Calculated properties

A neutral vacancy on the titanium sublattice (V_Ti) (site 1 of 2) in ordered Ba₀.₅Sr₀.₅TiO₃ (No. 99) (30-atom cell) was studied in PBEsol, where its net μ_spin per cell equals 3.997 μ_B and its largest local spin magnetic moment μ_spin equals 0.562 μ_B. Within LDA, lead at the aluminum position (Pb_Al) in ordered Ga₀.₅Al₀.₅As (No. 31) (1 in 8) (remark: doubtful) is found to have a net μ_spin per cell of 0.000 μ_B and a largest local spin magnetic moment μ_spin of 0.000 μ_B. Germanium at the nitrogen position (Ge_N) in zinc-blende AlN (1 in 16) was studied in r2SCAN, where its net μ_spin per cell equals 0.999 μ_B and its largest local spin magnetic moment μ_spin equals 0.301 μ_B. Within HSE06, silver at the lead position (Ag_Pb) in tetragonal PbTiO₃ (No. 99) (25% Ag) (remark: doubtful) is found to have a net μ_spin per cell of 0.249 μ_B and a largest local spin magnetic moment μ_spin of 0.059 μ_B. Carbon at the nitrogen position (C_N) (site 2 of 4) in GeSi₂N₄ (No. 11) (1 in 16) was studied in LDA, where its net μ_spin per cell equals 1 μ_B and its largest local spin magnetic moment μ_spin equals 0.325 μ_B. A neutral vacancy on the boron sublattice (V_B) in zinc-blende BP (No. 216) (54-atom cell) was studied in PBE (remark: doubtful), where its net μ_spin per cell equals 0.184 μ_B and its largest local spin magnetic moment μ_spin equals 0.012 μ_B. Within rev-vdW-DF2, a neutral vacancy on the magnesium sublattice (V_Mg) in MgO (32-atom cell) (remark: doubtful: the moment doesn't fit the electron count, so bands are partly filled on this k-mesh) is found to have a net μ_spin per cell of 1.826 μ_B and a largest local spin magnetic moment μ_spin of 0.143 μ_B. Within r2SCAN, a neutral vacancy on the magnesium sublattice (V_Mg) in chalcopyrite MgSnP₂ (32-atom cell) is found to have a net μ_spin per cell of 1.921 μ_B and a largest local spin magnetic moment μ_spin of 0.200 μ_B. Within PBEsol, P substituting for Se in a sheet of MoSe2 (1 in 24) (remark: doubtful: the moment doesn't fit the electron count, so bands are partly filled on this k-mesh) is found to have a net μ_spin per cell of 0.501 μ_B and a largest local spin magnetic moment μ_spin of 0.060 μ_B. Ag substituting for Si in SiO2 (P6322) (1 in 12) was studied in PBEsol+D3, where its net μ_spin per cell equals 3 μ_B. Hg substituting for In in In3ScAl2N6 (P31m) (1 in 9) was studied in r²SCAN+rVV10, where its net μ_spin per cell equals 1 μ_B and its largest local spin magnetic moment μ_spin equals 0.204 μ_B. Within RPBE, antimony at the selenium position (Sb_Se) (site 2 of 8) in ordered HfS₀.₄Se₁.₆ (No. 156) (12.5% Sb) (remark: doubtful) is found to have a net μ_spin per cell of 0.306 μ_B and a largest local spin magnetic moment μ_spin of 0.146 μ_B. Silver at the manganese position (Ag_Mn) in Cs₂MnTe₂ (No. 15) (1 in 6) was studied in r2SCAN, where its net μ_spin per cell equals 4 μ_B and its largest local spin magnetic moment μ_spin equals 4.347 μ_B. Titanium at the niobium position (Ti_Nb) in ordered LiTa₀.₅Nb₀.₅O₃ (No. 146) (1 in 4) was studied in PBE, where its net μ_spin per cell equals 0.983 μ_B and its largest local spin magnetic moment μ_spin equals 0.113 μ_B. A neutral vacancy on the hafnium sublattice (V_Hf) in a sheet of HfZrSnSe₆ (36-atom cell) was studied in PBE, where its net μ_spin per cell equals 1.973 μ_B and its largest local spin magnetic moment μ_spin equals 0.317 μ_B. Within PBEsol, fluorine at the oxygen position (F_O) (next to 1 Ti) in ordered BaZr₀.₅Ti₀.₅O₃ (No. 99) (1 in 24) (remark: doubtful) is found to have a net μ_spin per cell of 0.320 μ_B and a largest local spin magnetic moment μ_spin of 0.041 μ_B. Within PBE, a neutral vacancy on the silver sublattice (V_Ag) (site 2 of 3) in CuAg₇O₄ (No. 166) (24-atom cell) (remark: doubtful: the moment doesn't fit the electron count, so bands are partly filled on this k-mesh) is found to have a net μ_spin per cell of 0.537 μ_B and a largest local spin magnetic moment μ_spin of 0.061 μ_B. Within MS2, a neutral N vacancy (next to 3 Ge) in Ge3Si3N8 (R3) (28-atom cell) is found to have a net μ_spin per cell of 1 μ_B and a largest local spin magnetic moment μ_spin of 0.081 μ_B. A neutral F interstitial in rhombohedral BiFeO3 (R3c) (30-atom cell) was studied in LDA, where its net μ_spin per cell equals 1 μ_B and its largest local spin magnetic moment μ_spin equals 3.915 μ_B. Within r2SCAN, a neutral vacancy on the barium sublattice (V_Ba) (site 1 of 2) in Ba₃CaRu₂O₉ (No. 194) (30-atom cell) is found to have a net μ_spin per cell of 5.992 μ_B and a largest local spin magnetic moment μ_spin of 1.232 μ_B. Within PBEsol, hafnium at the tantalum position (Hf_Ta) in K₃TaO₈ (No. 121) (1 in 4) is found to have a net μ_spin per cell of 1 μ_B and a largest local spin magnetic moment μ_spin of 0.083 μ_B. Br substituting for S (3-fold site) in Sb2S3 (C2/m) (1 in 18) was studied in r²SCAN+rVV10, where its net μ_spin per cell equals 1 μ_B and its largest local spin magnetic moment μ_spin equals 0.235 μ_B. Carbon at the nitrogen position (C_N) in ordered In₀.₂₅Ga₀.₂₅Al₀.₅N (No. 111) (1 in 16) was studied in PBE0@PBE, where its net μ_spin per cell equals 1 μ_B and its largest local spin magnetic moment μ_spin equals 0.161 μ_B. Within r2SCAN, selenium at the chlorine position (Se_Cl) in rock-salt LiCl (1 in 27) is found to have a net μ_spin per cell of 1 μ_B and a largest local spin magnetic moment μ_spin of 0.460 μ_B. A neutral vacancy on the cesium sublattice (V_Cs) in CsCu₂Br₃ (No. 63) (24-atom cell) was studied in PBE, where its net μ_spin per cell equals 1 μ_B and its largest local spin magnetic moment μ_spin equals 0.092 μ_B. A neutral vacancy on the cadmium sublattice (V_Cd) (site 2 of 3) in Cd₃Be₃S₅Se (No. 156) (36-atom cell) was studied in PBEsol (remark: doubtful: the moment doesn't fit the electron count, so bands are partly filled on this k-mesh), where its net μ_spin per cell equals 0.753 μ_B and its largest local spin magnetic moment μ_spin equals 0.151 μ_B. Within PBE, tellurium at the arsenic position (Te_As) (site 3 of 3) in In₃Al₄P₄As₃ (No. 8) (1 in 9) (remark: doubtful) is found to have a net μ_spin per cell of 0.331 μ_B and a largest local spin magnetic moment μ_spin of 0.015 μ_B. Within PBE+D3(BJ), antimony at the selenium position (Sb_Se) in β-InSe (1 in 16) (remark: doubtful: the moment doesn't fit the electron count, so bands are partly filled on this k-mesh) is found to have a net μ_spin per cell of 0.582 μ_B and a largest local spin magnetic moment μ_spin of 0.061 μ_B. Within PBEsol, sulfur at the bromine position (S_Br) in RbSn₂AsBr₂ (No. 187) (1 in 8) (remark: doubtful: the moment doesn't fit the electron count, so bands are partly filled on this k-mesh) is found to have a net μ_spin per cell of 0.651 μ_B and a largest local spin magnetic moment μ_spin of 0.038 μ_B. Bromine at the selenium position (Br_Se) in HfZr₂S₅Se (No. 156) (1 in 4) was studied in optB86b-vdW (remark: doubtful), where its net μ_spin per cell equals 0.288 μ_B and its largest local spin magnetic moment μ_spin equals 0.041 μ_B. Within PBE, a neutral vacancy on the magnesium sublattice (V_Mg) in LiMgH₃ (No. 161) (70-atom cell) is found to have a net μ_spin per cell of 2 μ_B and a largest local spin magnetic moment μ_spin of 0.077 μ_B. Within r²SCAN+rVV10, nickel at the aluminum position (Ni_Al) in ordered Ga₀.₅Al₀.₅P₀.₅Sb₀.₅ (No. 8) (under -1.5% of biaxial strain in the (10-10) plane (on the ordered crystal's own axes), 1 in 9) (remark: doubtful: the moment doesn't fit the electron count, so bands are partly filled on this k-mesh) is found to have a net μ_spin per cell of 1.333 μ_B and a largest local spin magnetic moment μ_spin of 0.725 μ_B.